* AlGa₇Te₈ in P3m1: HSE06+D3(BJ) mean atomic volume 28.8 Å^3/atom
* Al₇N₅P₂ in I4̄m2: PET-MAD-S 1.6 (machine-learned potential) modulus of rigidity (Hill average) 85.85 GPa, Young's modulus E in the Hill approximation 217.7 GPa, C11 263.2 GPa, C12 76.64 GPa, C13 126.2 GPa, C33 222.5 GPa
* germanium carbide in P3m1, biaxially strained by -3% in the (0001) plane, cell otherwise fixed: DFT (LDA) electronic density of states near the Fermi level (within about 0.2 eV) 0.181 states/eV per atom
* TiSn2S3Se3 in R3, +2% uniaxial strain along [11-20]: PET-OMat-S+D3(BJ) (machine-learned potential) energy relative to the unstrained structure 2.431 meV per atom, longitudinal stress in uniaxial tension (+) or compression (−) 1.679 GPa